Calculated properties

[r2SCAN meta-GGA] Ba5Rh2Pd2Ge4H5F (I-4m2, tetragonal): bulk modulus B = 48 GPa